| formula | system | theory | remark | result |
|---|---|---|---|---|
| thiophene adsorbed on bare β-Mo2N(001) | adsorbed without dissociation, 0.69/nm² | rev-vdW-DF2 | the surface is metastable, as it has a lower form | shortest S-Mo bond length between adsorbate and surface 2.53 Å |
| BuSH adsorbed on Mo(110), with half a layer of O in threefold hollows (2×1) | adsorbed without dissociation, 0.89/nm² | r2SCAN+rVV10 | at best metastable, as a reacted form is lower in r2SCAN+rVV10 | shortest S-Mo bond length between adsorbate and surface 2.59 Å; largest adsorption-induced change in S-C bond length 0.015 Å; largest adsorption-induced change in C-H bond length 0.010 Å |